Calculated properties

[HSE06] BiBr2CdCl4Rb in C2: average nearest-neighbor distance around Br (CN = 2) = 2.828 angstrom, average nearest-neighbor distance around Cl (CN = 2) = 2.693 angstrom